Calculated properties

Within DFT-HSE06, Cu₂AlBTe₄ in I4̄, No. 82 is found to have a computed minimum direct band gap of 2.15 eV.
Within DFT-HSE06, TiO₂ (titanium oxide) in P2/m, No. 10 is found to have a computed minimum direct band gap of 3.96 eV. Measurements on TiO2 (anatase, I41/amd) find a smallest direct gap of 3.5 eV.
BiNOF₆ in Pa3̄, No. 205 was studied in DFT-HSE06, where its computed minimum direct band gap equals 4.97 eV.
Within r2SCANh, Cs3Hf3Ge3TaO16 in R3m is found to have a computed minimum direct band gap of 5.39 eV, a ρ_calc of 4.78 g cm⁻³ and an E_compound − E_competing phases of 19 meV per atom.
MgS₂ (magnesium sulfide) in Pa3̄, No. 205 was studied in DFT-HSE06, where its computed minimum direct band gap equals 3.82 eV, its ρ_calc equals 2.59 g cm⁻³ and its E_compound − E_competing phases equals 8 meV per atom.
NbSbO5 in Cc was studied in DFT-HSE06, where its computed minimum direct band gap equals 4.15 eV, its bandgap calculated with spin–orbit coupling (SOC) equals 4.16 eV, its ρ_calc equals 5.95 g cm⁻³ and its E_compound − E_competing phases equals 10 meV per atom.
Within r2SCAN+U, MgMnTi3O8 in R3m is found to have a computed minimum direct band gap of 2.16 eV.
Within r2SCANh, CdGaSb₃ (cadmium gallium antimonide) in Pna2₁, No. 33 is found to have a computed minimum direct band gap of 1.40 eV, a bandgap calculated with spin–orbit coupling (SOC) of 1.26 eV, a ρ_calc of 5.54 g cm⁻³ and an E_compound − E_competing phases of 31 meV per atom.
Cu(BF₄)F in P4/n, No. 85 was studied in r2SCAN+U+rVV10, where its computed minimum direct band gap equals 3.39 eV.
Li₂Si₂O₅ in Aem2, No. 39 was studied in DFT-HSE06, where its computed minimum direct band gap equals 7.38 eV.
Zn₂AlSbS₂ in Cmc2₁, No. 36 was studied in DFT-r2SCAN, where its computed minimum direct band gap equals 2.39 eV.
Within DFT-HSE06, CuBTe2 in I-42d is found to have a computed minimum direct band gap of 1.89 eV and a bandgap calculated with spin–orbit coupling (SOC) of 1.59 eV.